Simulation summary

According to MACE-MPA-0 (machine-learned potential), tetragonal V2Ru4GaSi in P42/mmc has a formation energy of -0.46 eV per atom.
At the PET-MAD-S 1.6 (machine-learned potential) level, the (110) surface of YZrZn2 in Fm-3m (7.2 Å film) shows a surface energy of 1.38 J/m².
At the HSE06 level, Se substituting for I in a sheet of CaTlTeI (1 in 9) shows a substitution energy of 1.83 eV.
At the r2SCAN level, a neutral missing Zn atom (v(Zn)) in tetragonal Y3AuZn2 in P4/mmm (supercell of 24 atoms) shows a density of states within about 0.4 eV of the Fermi level of 0.711 states/eV per atom.
According to r2SCAN, Zn replacing Cu (Zn(Cu)) (site 2 of 2) in triclinic BaSrCu in P1 (1 out of 12) (remark: doubtful: the cells may be in different spin or electronic states, so their differences needn't come from the stated change) has a substitution energy of -0.63 eV.
At the PBEsol level, Al substituting for Ga (next to 6 Ga, 3 Rh, 4 Ru and 1 Sc) in ScRu2RhGa4 in R-3m (1 in 16) shows a density of states within about 0.4 eV of the Fermi level of 0.346 states/eV per atom.
At the SevenNet-l3i5 (machine-learned potential) level, Al replacing Ge (Al(Ge)) in hexagonal Ti2Co3Ge in P63/mmc (1 out of 6) shows a substitution energy of 0.12 eV.
According to HISS, a neutral B-on-S antisite in Nb4B2SnS in P-6m2 (32-atom cell) (remark: doubtful: the average over energy may be far from the value at the Fermi level itself, and can even change the other way) has a density of states within about 0.4 eV of the Fermi level of 0.318 states/eV per atom.